First-principles data

## ScMnAsO (P4/nmm, #129), (100) slab, terminated by ScMnAsO over ScMnAsO
r²SCAN results
E_surf: 1.1 J/m²

## C₆H₃N₂SBr (P1̄, #2), O on the N site, site 2i at 0.31 0.73 0.94
HSE06 results
remark: further charges may be stable
charge-state transition level (0/+) referenced to the VBM: 1.02 eV
charge-state transition level (0/+) under the CBM: 2.23 eV

## BaPdSi₃ (I4mm, #107), (101) slab, terminated by Si over Pd and, on the other side, terminated by Ba over Si and Si
r²SCAN results
γ_avg: 0.99 J/m²
half the trace of the mean surface stress tensor (tensile positive): 1.7 N/m

## YMgInS4 (Imma)
r²SCAN with HSE06 band edges results
p-type pinning energy E_pin(p) − E_VBM: 1.30 eV
depth of the n-type pinning level below E_C: -0.50 eV

## Ba₃Al₂P₄ (Pnma, #62), (011) slab, terminated by Ba over AlP
r²SCAN+rVV10 results
average surface stress (f_xx + f_yy)/2 (positive in tension): 0.9 N/m

## kesterite Cu₂BeSnSe₄, Er on the Cu site, site 2a at 0 0 0, in the growth that favours it most
r²SCAN with HSE06 band edges results
remark: further charges may be stable
defect formation energy with E_F halfway between the VBM and CBM: 2.44 eV

## langasite-type Ca₃Al₃NbSi₂O₁₄, Mg on the Al site, in the growth that favours it most
r²SCAN with HSE06 band edges results
defect formation energy with E_F halfway between the VBM and CBM: 0.64 eV

## FeAsS (P2₁/c, #14), Fe vacancy
r²SCAN with HSE06 band edges results
remark: further charges may be stable
charge-state transition level (0/+) referenced to the VBM: 0.74 eV
charge-state transition level (0/+) under the CBM: 0.54 eV
charge-state transition level (−/0) referenced to the VBM: 0.89 eV
charge-state transition level (−/0) under the CBM: 0.39 eV

## Mg2SiO4 (Fd-3m), Cl on O's site
HSE06 results
remark: further charges may be stable
charge-state transition level (−/+) referenced to the VBM: 5.57 eV
charge-state transition level (−/+) under the CBM: 1.42 eV

## Ca₂SiB₂O₇ (P4̄2₁m, #113), (100) slab, terminated by O over Ca, from the bulk band edges
r²SCAN results
ionization potential: 6.3 eV

## Sr₃Nb₂O₇ (I4/mmm, #139), (103) slab, terminated by half a layer of O over Sr
r²SCAN results
vacuum work function: 2.8 eV

## Li₃HoSb₂ (P3̄m1, #164), Zr on the Ho site, in the growth that favours it most
r²SCAN with HSE06 band edges results
charge-state +1 formation energy (E_F at the VB maximum): 0.60 eV
charge-state 0 formation energy (E_F at the VB maximum): 0.59 eV
charge-state -1 formation energy (E_F at the VB maximum): 1.06 eV

## SrCu₂O₂ (I4₁/amd, #141), Li on the Sr site, in the growth that favours it most
r²SCAN with HSE06 band edges results
remark: further charges may be stable
charge-state -1 formation energy (E_F at the VB maximum): 1.78 eV

## Y₂MnS₄ (Cmc2₁, #36), (010) slab, terminated by S over S and Y, from the bulk band edges
r²SCAN results
ionization potential: 6.0 eV

## Bi₀.₇₅Nb₁.₂₅O₅ (C2/c, #15), disordered solid solution
r²SCAN results
energy of mixing: 1.5 meV/atom
regular-solution interaction parameter: 0.022 eV per shared site
mass per unit volume: 6.65 g/cc
relative volume deviation from Vegard's law: 0.0 %

## PtTe₂ (R3̄m, #166)
r²SCAN+rVV10 results
exfoliation energy: 21.9 meV/Å²
exfoliation energy per atom: 99 meV/atom
interlayer binding energy for an energetically more favourable stacking: 25.5 meV/Å²